DFT results

## non-crystalline In–Ga–Zn oxide with [In]:[Ga]:[Zn] = 10:1:1, O atom (bonded to 2 In and 1 Ga; 2.74 Å from the defect) at two interstitial H from a split H2 (charge 0; as one H on metal and a hydroxyl; the metals nearest to either H are In at 1.9 Å, In at 2.0 Å, In at 2.5 Å, In at 2.6 Å and In at 2.7 Å)
DFT (r2SCAN) results
remark: such values missed their lab check; a learned potential made the glass
nuclear quadrupole coupling constant C_Q of ¹⁷O: 4.87 MHz
quadrupole asymmetry parameter η: 0.52

## α-quartz SiO2(10-10) with 7.6 vicinal silanols per nm², band of the O-H stretch of hydrogen-bonded OH bonded to Si (the higher in wavenumber of 2 such; one mode per cell) at the reacting site after the step O-H* + HfCl4 → O-HfCl3* + HCl, 1.3 nm² cell
DFT (PBEsol) results
remark: such values missed their lab check in r2SCAN+rVV10; the product may have lower forms
harmonic frequency: 3325 cm^-1

## cubic scandium(III) oxide (Ia-3), vacancy on the Sc sublattice, on the Sc site with 6 O neighbours at a mean 2.12 Å, net spin 0 μB at charge -1 and 1 μB at charge -2, in a metastable form at charge -2
DFT (r2SCAN) results
remark: one charge is never the lowest (negative U); the carrier changes its orbital on the way; one vibration describes it poorly; from an extrapolated curve; such barriers missed their lab check, and real ones can be far lower
classical e⁻ capture barrier (CCD curve crossing, q_initial = -1): 0.03 eV
classical thermal barrier for hole capture from the 1D configuration-coordinate model, starting charge state -2: 0.03 eV

## interstitial O near the SiO2/GaN(1-100) interface, 5.4 Å into the GaN from interface 1, bonded to 4 Ga at charge +2, bonded to 1 Ga + 1 N at charge 0, Fermi level at the VBM of GaN, against O2 molecules
hybrid DFT (HSE06) results
remark: one site in one model; includes a wider rearrangement of the stack; the defect moves or rebonds away from this site; not checked against measurements
formation energy, charge state +2: -1.04 eV
formation energy, charge state +1: 0.17 eV

## GaAs (gallium monoarsenide), As-O pair (As_Ga–O_As), charge 0, spin 1/2, about C3v symmetry, nucleus: As with 3 As at 2.49 Å, part of the defect and with the most spin
r2SCAN on HSE06 geometries results
remark: this charge is never the stable one; the cell is far too small for this state; the isotropic part lacks core polarization; in a test radical the isotropic part was over 25% off the all-electron value
⁷⁵As isotropic hyperfine coupling constant a_iso: 623 MHz
axial component T of the As-75 hyperfine tensor (A∥ = a_iso + 2T): 20.8 MHz

## a-In-Ga-O (cation ratio In:Ga = 1:5), O atom (bonded to 1 In and 2 Ga; 2.94 Å from the defect) at an O vacancy (charge +2; the missing O was bonded to 1 In and 2 Ga; nearest metals Ga at 2.2 Å, Ga at 2.4 Å, Ga at 2.8 Å, Ga at 2.8 Å and In at 2.9 Å)
LAK on r2SCAN geometries results
remark: such values missed their lab check; a learned potential made the glass
nuclear quadrupole coupling constant C_Q of ¹⁷O: 6.65 MHz

## F_i at the Al3Sc(111)/w-AlN(000-1) (N-terminated) commensurate interface, one solute atom per 1.16 nm², matched at 4:13 surface cells, rotated by 13.9°, AlN strained by 3.2% and 3.2%
DFT (r2SCAN) results
remark: not checked against measurements; an idealized interface, with no sites tried inside the AlN; the conductor would break within itself first; the fracture surfaces are metastable; includes a transfer of charge that parted faces wouldn't have
interstitial-solute segregation energy to the AlN fracture surface from bulk Al3Sc (negative for favorable segregation): -0.67 eV

## monoclinic gallia, Be substitutional on Ga, tetrahedral Ga site, charge +1, no free-carrier scattering, 1e20 defects/cm³, averaged over directions
r2SCAN + T-matrix and Boltzmann transport results
remark: this method missed its lab check on dopants that give free carriers
lattice thermal conductivity at 300 K with defect scattering from the mass difference only: 17.9 W m-1 K-1

## tin interstitial in hydrogenated SiCN glass, 21 at.% hydrogen, Fermi level at mid-gap
DFT (r2SCAN) results
remark: not checked against measurements; the glass is a bond-switching model; no lower charge was tried; the guest binds to a flaw of the glass in some cells
energetically favored charge state: 0.00 e

## non-crystalline In–Ga–Zn oxide with [In]:[Ga]:[Zn] = 3:1:1, Zn atom (neighbours O at 1.89, 1.95 and 1.99 Å; H at 1.76 Å; nearest metal Zn at 2.77 Å; 1.76 Å from the defect) at an O vacancy with one H 3.6 Å away (charge -1; as H on metal; the missing O was bonded to 2 In and 1 Zn; the metals nearest to the vacant site are In at 1.6 Å, In at 2.1 Å, In at 2.2 Å, Zn at 2.6 Å and Zn at 3.1 Å)
DFT (r2SCAN) results
remark: not checked against measurements; a learned potential made the glass; it may ionize in a larger cell; metals trap two of the electrons, and in HSE06 such forms are almost never as stable as charge +1; without the cell's charged background, about 0.2 eV higher per unit of positive charge; with the core hole its sign may differ
initial-state zinc 1s core-electron binding energy minus its mean value in the film without defects: 1.11 eV
Zn 1s binding energy shift in the initial-state approximation, relative to the same atom without the defect: 0.94 eV

## Zn2SnO4 (P4122), Ni on Sn's site
hybrid DFT (HSE06) results
Ni–O nearest-neighbour bond length for charge +2: 1.86 Å
off-center displacement of Ni (charge state +2): 0.21 Å
Ni–O nearest-neighbour bond length for charge 0: 1.88 Å
off-center displacement of Ni (charge state 0): 0.07 Å
Ni–O nearest-neighbour bond length for charge -1: 1.90 Å
off-center displacement of Ni (charge state -1): 0.04 Å

## amorphous In-Ga-Zn oxide (In:Ga:Zn = 1:1:2), O atom (bonded to 2 In and 2 Zn; 3.13 Å from the defect) at an O vacancy (charge 0; the missing O was bonded to 1 Ga and 3 Zn; nearest metals Ga at 1.4 Å, Zn at 1.7 Å, Zn at 1.7 Å, Zn at 2.3 Å and Zn at 3.3 Å)
LAK on r2SCAN geometries results
remark: such values missed their lab check; a learned potential made the glass
nuclear quadrupole coupling constant C_Q of ¹⁷O: 1.60 MHz

## C on Si's site near the interface of SiO2 on the polar faces of 4H-SiC (model 3), 1.6 Å into the 4H-SiC from interface 2, the C face, (000-1), of 4H-SiC against SiO2, at a site bonded to 4 C
HISS results
remark: one site in one model; a metastable level in HSE06; the same calculation in HSE06 missed its lab check
position of the +2/+1 charge transition level relative to the valence-band maximum of 4H-SiC: 0.40 eV
position of the +1/0 charge transition level relative to the valence-band maximum of 4H-SiC: 0.26 eV

## Ga vacancy near the interface of a HfO2 layer on a GaN(0001) substrate, 4.2 Å into the GaN from interface 2, the N face, (000-1), of GaN against HfO2, at a site bonded to 4 N
hybrid DFT (HSE06) results
remark: one site in one model; a metastable level; the defect moves or rebonds away from this site; includes a wider rearrangement of the stack; this method missed its lab check; includes rebonding
ε_vert(+3→+2) − E_VBM(GaN): 2.81 eV
Franck-Condon relaxation energy in charge state +2 after the vertical transition from +3: 1.16 eV
ε_vert(+2→+3) − E_VBM(GaN): 0.10 eV
Franck-Condon relaxation energy in charge state +3 after the vertical transition from +2: 1.55 eV
configuration-coordinate difference ΔQ between the +3 and +2 charge states: 19.9 amu^½ Å

## 3C-carborundum, B-vacancy pair (B_C–V_C), 3C polytype, charge 0, spin 1/2, about Cs symmetry, nucleus: C with 4 Si at 1.86 to 1.90 Å, 4.83 Å from the atom with the most spin, mean of 2 alike
hybrid DFT (HSE06) results
principal ¹³C hyperfine coupling constant of smallest magnitude: 16.5 MHz
A(¹³C) principal value (second largest in magnitude): 16.7 MHz
A(¹³C) principal value (largest in magnitude): 27.0 MHz
core-polarization contribution to the ¹³C isotropic hyperfine coupling constant: -3.19 MHz

## a-In-Zn-O (cation ratio In:Zn = 2:1), In atom (bonded to 5 O; 3.06 Å from the defect) at interstitial H (charge -1; as a hydroxyl; nearest metals Zn at 2.4 Å, Zn at 2.5 Å, In at 2.7 Å, In at 2.8 Å and In at 3.0 Å)
DFT (r2SCAN) results
remark: not checked against measurements; a learned potential made the glass; metals trap two of the electrons, and in HSE06 such forms are almost never as stable as charge +1; includes a lasting rearrangement of the glass; without the cell's charged background, about 0.2 eV higher per unit of positive charge; with the core hole its sign may differ
initial-state indium 1s core-electron binding energy minus its mean value in the film without defects: 0.08 eV
In 1s binding energy shift in the initial-state approximation, relative to the same atom without the defect: 0.07 eV